Simulation summary

GaN, B dopant on a Ga site neighboring a F dopant on a N site, charge 0, C3v symmetry, local vibrational mode: the 2nd highest of 5, 2-fold degenerate by PBEsol at r2SCAN's lattice (remark: may lie within the host's longitudinal optical band) → harmonic wavenumber ν̃ 785 cm-1
amorphous In-Ga-Zn-O (In:Ga:Zn = 2:1:1), Ga atom (bonded to 5 O; 2.44 Å from the defect) at an O vacancy holding two H (charge +2; as one H on metal and a hydroxyl; the missing O was bonded to 4 In; nearest metals In at 2.0 Å, In at 2.3 Å, In at 2.4 Å, In at 2.7 Å and In at 3.6 Å) by LAK on r2SCAN geometries (remark: such values missed their lab check; a learned potential made the glass) → NQCC C_Q for Ga-71 18.4 MHz
O interstitial defect in a low-density amorphous InGaZnO4 network (5.53 g cm⁻³), at a site where it rests at charge 0 as a peroxide ion, with O bonded to Ga at 1.99 Å, Zn at 2.10 Å, Zn at 2.43 Å, and O bonded to Zn at 1.98 Å, Zn at 2.01 Å by DFT (r2SCAN) (remark: a learned potential made the glass; not checked against measurements, and a related check on crystals missed; the RPA puts such levels lower in energy; one site in one model) → (0/2−) CTL below the CBM 0.81 eV
OH-covered Cu2O(100) (5.6 bridging OH per nm²), a model for native Cu oxide, HfCl4 adsorbed on a full inhibitor layer of butylphosphonic acid (bound by BuPO3H2 + OH* → PC4H10O3* + H2O; 5.6 per nm²), less one molecule per cell,, 1.43 nm² cell, gas at 10 Pa by transition-state theory on HSE06-D3(BJ)//r2SCAN+rVV10 (remark: not checked against measurements; the adsorbed precursor has a lower state, perhaps behind a barrier; the reference layer relaxed to a lower form; with estimated vibrations) → log10 of the equilibrium fractional coverage by the intact molecule at 250 °C, ignoring reactions -7.7
aqueous reaction Si(NH2)3(N(SiH3)2) + H3PO4 → Si(NH2)3(OP(O)(OH)2) + SiH3(NHSiH3), undissociated molecules at 1 mol/L in pure water, no explicit solvent by ωB97M-V/C-PCM//B3LYP-D4 (remark: checked against only a few measurements) → free energy of reaction ΔGr (T = 25 °C) -64.7 kJ/mol
Mo (110), bare, reaction HfCp2Cl2 → C10H9Cl2Hf* + H* (by C-H scission; HfCp2Cl2 = dichlorobis(cyclopentadienyl)hafnium), 1.12 nm² cell by optB88-vdW//r2SCAN+rVV10 (remark: not checked against measurements) → adsorbed-product state energy with respect to the isolated reactants (with annealing of the surface) -3.95 eV
Ruddlesden-Popper Sr3Ti2O7, (001) film at +2% biaxial strain, space group Fmm2, the ideal Ruddlesden-Popper cell's axes a ≤ b by r2SCAN+rVV10 (remark: not checked against measurements; functionals give different space groups) → unit-cell edge length a 3.968 Å, lattice parameter b 3.968 Å, unit-cell dimension c 20.032 Å, V/Z 157.73 Å³, mean angle subtended at a shared anion by adjacent octahedral cations 175.6 degrees
O vacancy in the interfacial region between Al2O3 and the As-terminated In0.5Ga0.5As(001) substrate, 1.0 Å into the amorphous Al2O3 from interface 1, the upper As-terminated (001) face of In0.5Ga0.5As against Al2O3, total charge +1, reaction: H in the O vacancy → the vacancy + H on a nearby anion by HISS (remark: one path at one site in one model; not checked against measurements) → reaction energy 1.64 eV
HfZrO4 in P-1, Sb on Hf's site, an ordered alloy by r2SCAN with HSE06 band edges (remark: such peaks were too low in GaN; this method missed its lab check on levels) → luminescence peak if a centre of charge -1 captures a hole radiatively 1.93 eV
tetragonal (P42/nmc) ZrO2 co-doped with Y on 6.25% and Gd on 6.25% of the cation sites, with compensating vacancies on 3.12% of the O sites, stress-free, one quasi-random Zr28Y2Gd2O62 cell by r2SCAN+rVV10 → effective coordination number (ECN) of Y 7.6, average bond length lav of Y 2.312 Å, effective coordination number (ECN) of Zr 6.7, average bond length lav of Zr 2.154 Å, effective coordination number (ECN) of Gd 7.9, average bond length lav of Gd 2.377 Å
gas-phase reaction Ti(iPr)4 → Ti(iPr)3 + iPr by ωB97M(2)//PBE0-D3(BJ) → bond dissociation enthalpy (BDE) at 298 K 243.1 kJ/mol
H-covered Ge(100)-(2×1) at 1 ML (one H per dimer atom), reaction Ge-H* + HfCl4 → Ge-Cl* + HfHCl3 (ligand's swap with surface hydrogen), 1.28 nm² cell by r2SCAN+rVV10 (remark: not checked against measurements) → Ea from the adsorbed state 1.24 eV, relative energy of the transition state (zero = separated reactants) 0.68 eV, barrier for the back reaction of the adsorbed products 0.14 eV, Ea,overall incl. desorption (largest energy increase from any state to a later one) 1.90 eV